Simulation summary

AM05 predicts that orthorhombic Nb1 O8 Sc2 Ta1 in Immm (remark: doubtful: the cell and its end members may not have kept one structure) has an E_mix (ref. ScTaO4 and ScNbO4, both Cmmm) of -0.068 meV/atom.

HSE06 gives a sheet of Ge1 In1 Sb1 Te4 (remark: doubtful) a VBM depth below vacuum of 5.07 eV.

PBEsol gives Pb substituting for B in Mg3BN3 in P4/mmm (1 in 8) (remark: doubtful) a total magnetic moment per cell of 0.333 μ_B and a highest spin magnetic moment among all atomic sites of 0.118 μ_B.

PBEsol gives Br substituting for Cl (Br_Cl) in monoclinic CdC4N2H4Cl2 in C2/m (1 out of 4) a substitution energy of 0.24 eV.

PBEsol gives Pt substituting for Ti (Pt_Ti) in L12 TiPd3 (1 out of 8) (remark: doubtful: the average over energy may be far from the value at the Fermi level itself, and can even change the other way) a density of states N(E) averaged over approximately E_F ± 0.4 eV of 0.544 states/eV per atom.

r2SCAN predicts that tetragonal Ag1 Cu1 Ge1 Hg1 Te4 in I-4 has a lattice parameter along the a axis of 6.325 Å and a c of 12.16 Å.

PBEsol predicts that SrZn2GeSi in I4mm has a density of states N(E) averaged over approximately E_F ± 0.2 eV of 0.208 states/eV per atom.

HISS gives the (010) surface of ScGaN2 in Cm (6.7 Å film) a VBM depth below vacuum of 5.20 eV.

SG4 predicts that monoclinic In1 Na2 S4 Tl1 in P2/m has a calculated largest spacing between adjacent energy levels near the Fermi level of 0.764 eV and a calculated HOMO-LUMO gap of 0.764 eV.

LDA predicts that S substituting for Cl (S_Cl) (4-fold site) in orthorhombic potassium trichlorocadmate in Imma (1 out of 18) (remark: doubtful: it includes the strain energy of another functional's geometry) has a substitution energy of 2.95 eV.

r2SCAN+D3(BJ) gives trigonal Fe1 In7 Se8 in P3m1 (closely spaced dopants) a total magnetic moment per cell of 8 μ_B and a highest spin magnetic moment among all atomic sites of 3.494 μ_B.

LDA predicts that As substituting for Te (As_Te) (3-fold site) in monoclinic Cu2 Hf1 Rb2 Te4 in C2/m (12.5% As-doped) (remark: doubtful) has a density of states N(E) averaged over approximately E_F ± 0.4 eV of 0.235 states/eV per atom.

PET-OMat-S (machine-learned potential) gives orthorhombic As4 Cu1 Ge3 in Pmn21 a formation energy of 0.01 eV/atom.

HSEsol predicts that the neutral Co vacancy (V_Co) in tetragonal Co1 Ge1 La1 N1 in P4/nmm (supercell of 32 atoms) has a density of states N(E) averaged over approximately E_F ± 0.4 eV of 0.329 states/eV per atom.

HSE06+D3(BJ) predicts that a neutral Nb antisite on the Mo site (Nb_Mo) in trigonal Mo1 Nb1 S6 W1 in P3m1 (supercell of 36 atoms) has a density of states N(E) averaged over approximately E_F ± 0.4 eV of 0.283 states/eV per atom.

HSE06 gives a (010)-oriented surface of monoclinic Cu1 Sc1 Sr1 Te3 in P21/m (6.3 Å slab) a CBM depth below vacuum of 3.51 eV.

PBEsol gives Zn substituting for Ga (Zn_Ga) (site 2 of 3) in orthorhombic Ga4 Ir1 La2 Pt3 in C222 (1 out of 12) a density of states N(E) averaged over approximately E_F ± 0.4 eV of 0.567 states/eV per atom.

HSE03 gives the (110) surface of In3Te in P4/mmm (8.3 Å film) (remark: doubtful: it includes the strain energy of another functional's geometry) a surface energy of 0.26 J m⁻².

r2SCAN+D3(BJ) predicts that WSTe in Amm2 has an average volume per atom of 21.4 Å3/atom.

r2SCAN gives Ba2Au5Sb2As in P-4m2 (remark: doubtful: the cell and its end members may not have kept one structure) an E_mix (ref. Ba2Au5As3 and Ba2Au5Sb3, both P-4m2) of -37.26 meV/atom.

HSE12s predicts that hexagonal niobium(IV) selenide in P63/mmc (remark: doubtful: the cell's symmetry or starting geometry may have kept it from a lower structure) has a density of states N(E) averaged over approximately E_F ± 0.4 eV of 0.542 states/eV per atom.

PET-OMAD-S (machine-learned potential) predicts that a (010)-oriented surface of monoclinic zirconium(IV) telluride in C2/m (5.8 Å slab) has a surface energy of 0.96 J m⁻².

EAM (force field) gives orthorhombic Ag6 Au5 Cu1 in Immm a Voigt–Reuss–Hill shear modulus of 36.36 GPa, a Hill-averaged Young's modulus of 100.3 GPa, a Poisson's ratio (Voigt–Reuss–Hill average) of 0.379, a polycrystalline P-wave velocity of 3.617 km s⁻¹, a v_t (polycrystal) of 1.595 km s⁻¹ and a Debye temperature from elastic constants of 210.9 K.

HSE06+D3(BJ) gives the neutral N self-interstitial (N_i) in orthorhombic Cl1 H2 Hg1 N1 in Pmma (supercell of 40 atoms) a calculated HOMO-LUMO gap of 2.509 eV, a total magnetic moment per cell of 1 μ_B and a highest spin magnetic moment among all atomic sites of 0.343 μ_B.